α-cristobalite SiO2(101) with a single-silanol density of 4.9 nm⁻², band of the rock of CH3 bonded to Si (mixed with the antisymmetric Si-C stretch of CH3 bonded to Si; the 2nd highest in wavenumber of 3 such; 2 modes per cell) at the reacting site before the step O-SiMe3* + Sn(NMe2)4 → O-Sn(NMe2)3* + SiMe3(NMe2) (earlier: SiMe3(NMe2) binds at O-H and loses NMe2 as HNMe2), A_cell = 1.6 nm² / GGA-PBEsol (remark: not checked against measurements; rough, from few k-points) / infrared intensity (per cell, summed over both in-plane directions) 86 km/mol